Relaxed structures from a DFT study of these cases:
- SiCl4 adsorbed on Si0.5Ge0.5(100)-(2×1), with one H on each dimer atom
- the reaction Ge-H* + SiCl4 → Ge-Cl* + SiHCl3 on Si0.5Ge0.5(100)-(2×1), with one H on each dimer atom
- the reaction Si-H* + SiCl4 → Si-Cl* + SiHCl3 on Si0.5Ge0.5(100)-(2×1), with one H on each dimer atom
- the reaction Ge-H* + SiCl4 → Ge-SiCl3* + HCl on Si0.5Ge0.5(100)-(2×1), with one H on each dimer atom

They can include metastable forms and reference structures, such as a clean host or a free molecule. Learned potentials proposed many of the starting structures, and made any amorphous part.

A slab (Cl4Ge28H24Si29), relaxed in r2SCAN+rVV10 with the first 32 atoms held:
85
Lattice="11.0667 0 0 0 11.0667 0 0 0 27.5" pbc="T T F"
H 3.598 0.842 6.015
H 9.121 0.841 6.006
H 4.704 1.916 6.021
H 10.257 1.954 6.036
H 0.807 3.582 6.037
H 6.372 3.599 6.017
H 1.93 4.685 6.029
H 7.483 4.721 6.046
H 9.133 6.326 6.044
H 3.584 6.371 6
H 4.724 7.488 6.036
H 10.237 7.505 6.044
H 0.831 9.102 6.049
H 6.342 9.119 6.042
H 1.928 10.234 6.017
H 7.467 10.225 6.018
Ge 2.767 0 6.959
Ge 8.3 0 6.959
Si 0 2.767 6.959
Ge 5.533 2.767 6.959
Ge 2.767 5.533 6.959
Si 8.3 5.533 6.959
Si 0 8.3 6.959
Si 5.533 8.3 6.959
Si 1.383 1.383 8.343
Ge 6.917 1.383 8.343
Si 4.15 4.15 8.343
Ge 9.683 4.15 8.343
Si 1.383 6.917 8.343
Si 6.917 6.917 8.343
Ge 4.15 9.683 8.343
Ge 9.683 9.683 8.343
Si 2.724 2.807 9.676
Si 0.051 5.512 9.704
Ge 5.533 5.533 9.72
Ge 2.753 8.277 9.741
Si 8.259 8.302 9.689
Si 5.549 11.047 9.715
Ge 11.065 0.047 9.759
Ge 8.334 2.741 9.786
Ge 4.117 1.384 10.987
Ge 9.666 6.899 10.988
Si 1.367 4.127 11.14
Si 6.934 4.164 11.057
Si 1.396 9.702 11.053
Si 9.722 1.405 11.228
Ge 4.156 6.913 11.219
Ge 6.906 9.666 11.167
Ge 5.535 2.778 12.363
Si 8.28 5.541 12.358
Ge 11.056 8.325 12.361
Si 2.766 11.056 12.356
Si 0.04 2.767 12.592
Ge 2.726 5.488 12.625
Si 5.531 8.299 12.629
Ge 8.347 11.065 12.623
Si 1.463 1.285 13.833
Si 6.98 6.838 13.833
Si 4.081 9.765 13.826
Ge 6.839 1.438 13.919
Ge 9.631 4.242 13.863
Ge 1.282 6.988 13.936
Si 9.781 9.618 13.899
Ge 4.227 4.071 13.956
Si 5.019 0.434 15.088
Ge 3.291 2.147 15.137
Si 6.067 5.078 15.114
Si 10.493 6.083 15.126
Ge 8.775 7.807 15.099
Ge 2.267 8.878 15.125
Si 0.508 10.588 15.074
Ge 7.773 3.322 15.161
H 5.368 0.024 16.481
H 5.733 5.496 16.507
H 10.777 5.741 16.544
H 8.355 8.173 16.53
H 0.158 10.988 16.469
H 2.92 2.431 16.596
H 8.166 2.973 16.606
H 2.671 8.547 16.571
Cl 2.569 5.331 17.416
Cl 0.184 2.999 17.574
Si 1.405 4.212 18.642
Cl 2.592 3.08 19.822
Cl 0.278 5.443 19.783

A slab (Cl4Ge28H24Si29), relaxed in r2SCAN+rVV10 with the first 32 atoms held:
85
Lattice="11.0667 0 0 0 11.0667 0 0 0 27.5" pbc="T T F"
H 3.598 0.842 6.015
H 9.121 0.841 6.006
H 4.704 1.916 6.021
H 10.257 1.954 6.036
H 0.807 3.582 6.037
H 6.372 3.599 6.017
H 1.93 4.685 6.029
H 7.483 4.721 6.046
H 9.133 6.326 6.044
H 3.584 6.371 6
H 4.724 7.488 6.036
H 10.237 7.505 6.044
H 0.831 9.102 6.049
H 6.342 9.119 6.042
H 1.928 10.234 6.017
H 7.467 10.225 6.018
Ge 2.767 0 6.959
Ge 8.3 0 6.959
Si 0 2.767 6.959
Ge 5.533 2.767 6.959
Ge 2.767 5.533 6.959
Si 8.3 5.533 6.959
Si 0 8.3 6.959
Si 5.533 8.3 6.959
Si 1.383 1.383 8.343
Ge 6.917 1.383 8.343
Si 4.15 4.15 8.343
Ge 9.683 4.15 8.343
Si 1.383 6.917 8.343
Si 6.917 6.917 8.343
Ge 4.15 9.683 8.343
Ge 9.683 9.683 8.343
Si 2.725 2.807 9.674
Si 0.051 5.513 9.702
Ge 5.533 5.534 9.722
Ge 2.754 8.278 9.743
Si 8.257 8.302 9.688
Si 5.549 11.046 9.713
Ge 11.065 0.044 9.761
Ge 8.332 2.741 9.787
Ge 4.117 1.383 10.983
Ge 9.666 6.9 10.984
Si 1.373 4.133 11.133
Si 6.933 4.164 11.061
Si 1.397 9.701 11.058
Si 9.715 1.398 11.227
Ge 4.163 6.92 11.225
Ge 6.9 9.661 11.168
Ge 5.533 2.774 12.363
Si 8.28 5.546 12.356
Ge 11.053 8.321 12.363
Si 2.771 11.056 12.357
Si 0.042 2.769 12.569
Ge 2.732 5.495 12.624
Ge 8.335 11.053 12.624
Si 5.534 8.303 12.651
Si 1.459 1.296 13.812
Ge 9.642 4.239 13.84
Si 4.077 9.776 13.849
Ge 6.828 1.428 13.921
Si 6.992 6.836 13.851
Ge 1.286 6.991 13.938
Si 9.772 9.608 13.901
Ge 4.229 4.074 13.954
Si 4.996 0.459 15.113
Ge 3.257 2.176 15.147
Ge 7.798 3.302 15.138
Si 6.094 5.047 15.1
Si 10.521 6.049 15.135
Ge 8.801 7.784 15.123
Ge 2.237 8.904 15.12
Si 0.489 10.612 15.053
H 0.145 11.022 16.447
H 5.353 0.058 16.505
H 5.802 5.412 16.512
H 10.849 5.645 16.534
H 2.825 2.51 16.583
H 8.203 2.965 16.583
H 8.386 8.159 16.553
H 2.585 8.617 16.585
Cl 2.93 5.727 17.435
Cl 5.283 8.077 17.705
Si 4.144 6.735 18.707
Cl 5.347 5.417 19.658
Cl 3.004 7.719 20.056

A slab (Cl4Ge28H24Si29), relaxed in r2SCAN+rVV10 with the first 32 atoms held:
85
Lattice="11.0667 0 0 0 11.0667 0 0 0 27.5" pbc="T T F"
H 3.598 0.842 6.015
H 9.121 0.841 6.006
H 4.704 1.916 6.021
H 10.257 1.954 6.036
H 0.807 3.582 6.037
H 6.372 3.599 6.017
H 1.93 4.685 6.029
H 7.483 4.721 6.046
H 9.133 6.326 6.044
H 3.584 6.371 6
H 4.724 7.488 6.036
H 10.237 7.505 6.044
H 0.831 9.102 6.049
H 6.342 9.119 6.042
H 1.928 10.234 6.017
H 7.467 10.225 6.018
Ge 2.767 0 6.959
Ge 8.3 0 6.959
Si 0 2.767 6.959
Ge 5.533 2.767 6.959
Ge 2.767 5.533 6.959
Si 8.3 5.533 6.959
Si 0 8.3 6.959
Si 5.533 8.3 6.959
Si 1.383 1.383 8.343
Ge 6.917 1.383 8.343
Si 4.15 4.15 8.343
Ge 9.683 4.15 8.343
Si 1.383 6.917 8.343
Si 6.917 6.917 8.343
Ge 4.15 9.683 8.343
Ge 9.683 9.683 8.343
Si 2.725 2.807 9.674
Si 0.051 5.513 9.702
Ge 5.533 5.535 9.722
Ge 2.754 8.277 9.743
Si 8.257 8.302 9.688
Si 5.549 11.045 9.714
Ge 11.065 0.044 9.76
Ge 8.332 2.741 9.787
Ge 4.117 1.383 10.983
Ge 9.665 6.899 10.984
Si 1.373 4.134 11.133
Si 6.933 4.164 11.061
Si 1.397 9.701 11.058
Si 9.715 1.398 11.227
Ge 4.163 6.92 11.226
Ge 6.899 9.66 11.168
Ge 5.532 2.774 12.363
Si 8.28 5.546 12.357
Ge 11.053 8.321 12.362
Si 2.771 11.056 12.357
Si 0.042 2.77 12.568
Ge 2.733 5.495 12.625
Ge 8.334 11.052 12.622
Si 5.534 8.302 12.653
Si 1.458 1.297 13.811
Ge 9.643 4.239 13.839
Si 4.077 9.777 13.85
Ge 6.828 1.427 13.919
Si 6.991 6.834 13.854
Ge 1.285 6.991 13.937
Si 9.771 9.608 13.9
Ge 4.231 4.075 13.956
Si 4.995 0.461 15.113
Ge 3.256 2.177 15.146
Ge 7.801 3.299 15.136
Si 6.097 5.044 15.104
Si 10.521 6.049 15.135
Ge 8.801 7.785 15.122
Ge 2.233 8.907 15.117
Si 0.486 10.614 15.05
H 0.144 11.023 16.445
H 5.354 0.062 16.506
H 5.809 5.402 16.519
H 10.849 5.645 16.534
H 2.824 2.509 16.583
H 8.205 2.961 16.581
H 8.389 8.16 16.554
H 2.575 8.623 16.584
Cl 2.948 5.728 17.411
Cl 5.298 8.091 17.632
Si 4.083 6.842 18.667
Cl 5.214 5.608 19.8
Cl 2.866 7.94 19.85

A slab (Cl4Ge28H24Si29), relaxed in r2SCAN+rVV10 with the first 32 atoms held:
85
Lattice="11.0667 0 0 0 11.0667 0 0 0 27.5" pbc="T T F"
H 3.598 0.842 6.015
H 9.121 0.841 6.006
H 4.704 1.916 6.021
H 10.257 1.954 6.036
H 0.807 3.582 6.037
H 6.372 3.599 6.017
H 1.93 4.685 6.029
H 7.483 4.721 6.046
H 9.133 6.326 6.044
H 3.584 6.371 6
H 4.724 7.488 6.036
H 10.237 7.505 6.044
H 0.831 9.102 6.049
H 6.342 9.119 6.042
H 1.928 10.234 6.017
H 7.467 10.225 6.018
Ge 2.767 0 6.959
Ge 8.3 0 6.959
Si 0 2.767 6.959
Ge 5.533 2.767 6.959
Ge 2.767 5.533 6.959
Si 8.3 5.533 6.959
Si 0 8.3 6.959
Si 5.533 8.3 6.959
Si 1.383 1.383 8.343
Ge 6.917 1.383 8.343
Si 4.15 4.15 8.343
Ge 9.683 4.15 8.343
Si 1.383 6.917 8.343
Si 6.917 6.917 8.343
Ge 4.15 9.683 8.343
Ge 9.683 9.683 8.343
Si 2.724 2.806 9.674
Si 0.049 5.511 9.702
Ge 5.535 5.533 9.721
Ge 2.753 8.279 9.742
Si 8.259 8.304 9.688
Si 5.551 11.047 9.713
Ge 11.064 0.046 9.762
Ge 8.333 2.739 9.788
Ge 4.118 1.383 10.982
Ge 9.665 6.899 10.984
Si 1.361 4.122 11.133
Si 6.935 4.162 11.061
Si 1.394 9.702 11.058
Si 9.715 1.398 11.235
Ge 4.163 6.92 11.218
Ge 6.913 9.673 11.168
Ge 5.536 2.771 12.363
Si 8.282 5.543 12.358
Ge 11.049 8.324 12.362
Si 2.77 11.059 12.356
Si 0.033 2.761 12.591
Ge 2.723 5.486 12.6
Si 5.544 8.312 12.629
Ge 8.344 11.062 12.649
Si 1.461 1.284 13.831
Si 6.989 6.848 13.833
Si 4.092 9.775 13.826
Ge 6.826 1.443 13.945
Ge 4.215 4.076 13.932
Ge 9.627 4.238 13.863
Ge 1.286 6.975 13.913
Si 9.785 9.605 13.924
Si 4.991 0.456 15.113
Ge 3.261 2.181 15.147
Si 6.039 5.101 15.09
Si 10.528 6.051 15.136
Ge 8.797 7.777 15.124
Ge 2.289 8.85 15.102
Si 0.543 10.559 15.063
Ge 7.743 3.356 15.155
H 5.329 0.035 16.504
H 5.698 5.508 16.486
H 10.875 5.666 16.535
H 2.682 8.515 16.55
H 0.259 10.921 16.477
H 2.848 2.53 16.585
H 8.094 3.076 16.62
H 8.365 8.132 16.554
Cl 8.474 0.192 17.41
Cl 10.833 2.548 17.637
Si 9.664 1.251 18.664
Cl 10.843 11.034 19.689
Cl 8.497 2.29 19.947

A slab (Cl4Ge28H24Si29), relaxed in r2SCAN+rVV10 with the first 32 atoms held:
85
Lattice="11.0667 0 0 0 11.0667 0 0 0 27.5" pbc="T T F"
H 3.598 0.842 6.015
H 9.121 0.841 6.006
H 4.704 1.916 6.021
H 10.257 1.954 6.036
H 0.807 3.582 6.037
H 6.372 3.599 6.017
H 1.93 4.685 6.029
H 7.483 4.721 6.046
H 9.133 6.326 6.044
H 3.584 6.371 6
H 4.724 7.488 6.036
H 10.237 7.505 6.044
H 0.831 9.102 6.049
H 6.342 9.119 6.042
H 1.928 10.234 6.017
H 7.467 10.225 6.018
Ge 2.767 0 6.959
Ge 8.3 0 6.959
Si 0 2.767 6.959
Ge 5.533 2.767 6.959
Ge 2.767 5.533 6.959
Si 8.3 5.533 6.959
Si 0 8.3 6.959
Si 5.533 8.3 6.959
Si 1.383 1.383 8.343
Ge 6.917 1.383 8.343
Si 4.15 4.15 8.343
Ge 9.683 4.15 8.343
Si 1.383 6.917 8.343
Si 6.917 6.917 8.343
Ge 4.15 9.683 8.343
Ge 9.683 9.683 8.343
Si 2.725 2.807 9.674
Si 0.051 5.513 9.702
Ge 5.533 5.535 9.722
Ge 2.754 8.277 9.743
Si 8.257 8.302 9.688
Si 5.549 11.046 9.714
Ge 11.065 0.044 9.76
Ge 8.331 2.741 9.787
Ge 4.117 1.383 10.983
Ge 9.665 6.9 10.984
Si 1.373 4.134 11.133
Si 6.933 4.164 11.061
Si 1.397 9.701 11.058
Si 9.715 1.398 11.226
Ge 4.163 6.92 11.226
Ge 6.899 9.66 11.168
Ge 5.532 2.775 12.363
Si 8.28 5.546 12.357
Ge 11.053 8.321 12.361
Si 2.771 11.056 12.357
Si 0.042 2.77 12.568
Ge 2.733 5.496 12.625
Ge 8.334 11.052 12.622
Si 5.534 8.302 12.653
Si 1.459 1.297 13.81
Ge 9.643 4.239 13.839
Ge 6.828 1.427 13.919
Si 6.992 6.835 13.855
Ge 1.285 6.992 13.937
Si 9.771 9.607 13.899
Si 4.077 9.776 13.85
Ge 4.231 4.075 13.956
Si 0.486 10.614 15.049
Si 4.996 0.461 15.113
Ge 3.255 2.176 15.146
Ge 7.801 3.299 15.137
Si 6.098 5.043 15.105
Si 10.522 6.049 15.135
Ge 8.803 7.784 15.123
Ge 2.232 8.907 15.117
H 0.143 11.022 16.444
H 5.354 0.062 16.506
H 5.812 5.401 16.52
H 10.85 5.645 16.534
H 2.822 2.506 16.583
H 8.207 2.96 16.581
H 8.391 8.16 16.554
H 2.572 8.625 16.585
Cl 2.945 5.742 17.4
Cl 5.296 8.107 17.597
Si 4.073 6.877 18.644
Cl 5.201 5.659 19.799
Cl 2.852 7.99 19.808

A slab (Cl4Ge28H24Si29), relaxed in r2SCAN+rVV10 with the first 32 atoms held:
85
Lattice="11.0667 0 0 0 11.0667 0 0 0 27.5" pbc="T T F"
H 3.598 0.842 6.015
H 9.121 0.841 6.006
H 4.704 1.916 6.021
H 10.257 1.954 6.036
H 0.807 3.582 6.037
H 6.372 3.599 6.017
H 1.93 4.685 6.029
H 7.483 4.721 6.046
H 9.133 6.326 6.044
H 3.584 6.371 6
H 4.724 7.488 6.036
H 10.237 7.505 6.044
H 0.831 9.102 6.049
H 6.342 9.119 6.042
H 1.928 10.234 6.017
H 7.467 10.225 6.018
Ge 2.767 0 6.959
Ge 8.3 0 6.959
Si 0 2.767 6.959
Ge 5.533 2.767 6.959
Ge 2.767 5.533 6.959
Si 8.3 5.533 6.959
Si 0 8.3 6.959
Si 5.533 8.3 6.959
Si 1.383 1.383 8.343
Ge 6.917 1.383 8.343
Si 4.15 4.15 8.343
Ge 9.683 4.15 8.343
Si 1.383 6.917 8.343
Si 6.917 6.917 8.343
Ge 4.15 9.683 8.343
Ge 9.683 9.683 8.343
Si 2.725 2.807 9.674
Si 0.051 5.514 9.702
Ge 5.533 5.535 9.722
Ge 2.754 8.277 9.743
Si 8.257 8.302 9.688
Si 5.548 11.046 9.713
Ge 11.065 0.044 9.761
Ge 8.331 2.741 9.786
Ge 4.117 1.382 10.983
Ge 9.665 6.899 10.985
Si 1.372 4.134 11.133
Si 6.932 4.164 11.06
Si 1.396 9.7 11.058
Si 9.714 1.398 11.227
Ge 4.162 6.92 11.226
Ge 6.899 9.66 11.168
Ge 5.532 2.774 12.362
Si 8.279 5.545 12.357
Ge 11.052 8.321 12.363
Si 2.77 11.055 12.358
Si 0.041 2.77 12.569
Ge 2.732 5.495 12.624
Ge 8.334 11.053 12.623
Si 5.533 8.303 12.653
Si 1.457 1.297 13.811
Ge 9.641 4.239 13.84
Ge 6.827 1.427 13.92
Si 6.991 6.835 13.853
Ge 1.285 6.991 13.938
Si 9.771 9.607 13.9
Si 4.076 9.776 13.852
Ge 4.229 4.074 13.953
Si 4.994 0.462 15.113
Ge 3.255 2.178 15.146
Ge 7.798 3.3 15.138
Si 6.094 5.045 15.101
Si 10.519 6.049 15.135
Ge 8.8 7.785 15.122
Ge 2.232 8.907 15.121
Si 0.485 10.614 15.052
H 0.14 11.025 16.445
H 5.351 0.065 16.507
H 5.804 5.401 16.515
H 10.845 5.645 16.534
H 2.825 2.513 16.582
H 8.198 2.965 16.585
H 8.386 8.161 16.553
H 2.573 8.625 16.59
Cl 2.957 5.722 17.421
Cl 5.312 8.079 17.635
Si 4.136 6.796 18.673
Cl 5.303 5.529 19.73
Cl 2.959 7.859 19.927

A slab (Cl3Ge28H23Si29), relaxed in r2SCAN+rVV10 with the first 32 atoms held:
83
Lattice="11.0667 0 0 0 11.0667 0 0 0 27.5" pbc="T T F"
H 3.598 0.842 6.015
H 9.121 0.841 6.006
H 4.704 1.916 6.021
H 10.257 1.954 6.036
H 0.807 3.582 6.037
H 6.372 3.599 6.017
H 1.93 4.685 6.029
H 7.483 4.721 6.046
H 9.133 6.326 6.044
H 3.584 6.371 6
H 4.724 7.488 6.036
H 10.237 7.505 6.044
H 0.831 9.102 6.049
H 6.342 9.119 6.042
H 1.928 10.234 6.017
H 7.467 10.225 6.018
Ge 2.767 0 6.959
Ge 8.3 0 6.959
Si 0 2.767 6.959
Ge 5.533 2.767 6.959
Ge 2.767 5.533 6.959
Si 8.3 5.533 6.959
Si 0 8.3 6.959
Si 5.533 8.3 6.959
Si 1.383 1.383 8.343
Ge 6.917 1.383 8.343
Si 4.15 4.15 8.343
Ge 9.683 4.15 8.343
Si 1.383 6.917 8.343
Si 6.917 6.917 8.343
Ge 4.15 9.683 8.343
Ge 9.683 9.683 8.343
Si 2.724 2.809 9.672
Si 0.05 5.513 9.703
Ge 5.532 5.535 9.721
Ge 2.754 8.278 9.744
Si 8.259 8.302 9.689
Si 5.549 11.045 9.713
Ge -0.001 0.043 9.761
Ge 8.333 2.741 9.787
Ge 4.118 1.387 10.978
Ge 9.665 6.898 10.988
Si 1.37 4.131 11.135
Si 6.933 4.166 11.058
Si 1.396 9.7 11.061
Si 9.717 1.397 11.229
Ge 4.163 6.92 11.225
Ge 6.901 9.66 11.168
Si 2.768 0 12.352
Ge 5.536 2.775 12.356
Si 8.275 5.547 12.359
Ge 11.054 8.319 12.369
Si 0.039 2.769 12.575
Ge 2.737 5.488 12.622
Ge 8.337 11.052 12.625
Si 5.537 8.301 12.65
Si 1.462 1.298 13.821
Ge 9.634 4.239 13.841
Si 4.087 9.792 13.83
Ge 6.83 1.432 13.915
Ge 4.232 4.067 13.949
Si 6.986 6.831 13.86
Ge 1.28 6.97 13.943
Si 9.768 9.6 13.906
Si 5.005 0.465 15.113
Ge 7.791 3.304 15.143
Si 6.079 5.048 15.116
Si 10.511 6.041 15.149
Ge 8.793 7.781 15.134
Ge 2.246 8.904 15.093
Si 0.482 10.61 15.053
Ge 3.262 2.176 15.154
H 5.382 0.052 16.493
H 5.756 5.409 16.522
H 10.834 5.613 16.539
H 0.146 11.003 16.452
H 2.838 2.524 16.587
H 8.201 2.958 16.583
H 8.369 8.16 16.559
Si 2.909 8.658 17.347
Cl 4.851 8.005 17.477
Cl 2.815 10.467 18.308
Cl 1.723 7.344 18.376
